Simulation summary

Within PBE, for the best-conducting or the mean polarisation, orthorhombic LiGaAl [Cmcm] (wavelength: 250, thickness: 10) is found to have an energy ħω_pl of the lowest plasma resonance (highest-conductivity or mean polarisation) of 13.40 eV. BiNbSe2 [P-6m2] was studied in r2SCAN+rVV10, for the best-conducting or the mean polarisation, where its energy ħω_pl of the lowest plasma resonance (highest-conductivity or mean polarisation) equals 19.43 eV. Within r2SCAN+rVV10, for the best-conducting or the mean polarisation, tetragonal ThAsN [P4/nmm] is found to have an energy ħω_pl of the lowest plasma resonance (highest-conductivity or mean polarisation) of 14.97 eV. perovskite CaMoO3 (wavelength: 633, thickness: 10) was studied in PBEsol, for the best-conducting or the mean polarisation, where its energy ħω_pl of the lowest plasma resonance (highest-conductivity or mean polarisation) equals 2.26 eV. Within r2SCAN+rVV10, for the best-conducting or the mean polarisation, rhombohedral KNaCu5P3 [R3m] is found to have an energy ħω_pl of the lowest plasma resonance (highest-conductivity or mean polarisation) of 1.69 eV. Ca2Pt2Si [C2/c] (wavelength: 633, thickness: 10) was studied in PBEsol, for the best-conducting or the mean polarisation (remark: above a zero of ε1 at 3.48 eV that is too damped to count), where its energy ħω_pl of the lowest plasma resonance (highest-conductivity or mean polarisation) equals 13.30 eV. Within r2SCAN, for the best-conducting or the mean polarisation, monoclinic K3Cu4Se4 [C2/m] (wavelength: 633, thickness: 10) is found to have an energy ħω_pl of the lowest plasma resonance (highest-conductivity or mean polarisation) of 1.54 eV. Within PBE, for the best-conducting or the mean polarisation, B2 CaPd (wavelength: 250, thickness: 10) is found to have an energy ħω_pl of the lowest plasma resonance (highest-conductivity or mean polarisation) of 9.08 eV.